{"compound": "Pt3Au", "space_group": "Pm-3m, no. 221", "method": "DFT (PBEsol)", "bulk modulus [GPa]": 258}
{"compound": "Sc6GaN7", "space_group": "Immm, no. 71", "method": "SevenNet-0+D3(BJ) (machine-learned potential)", "shear modulus (Hill average) [GPa]": 119.0, "Young's modulus (Hill average) [GPa]": 301.3}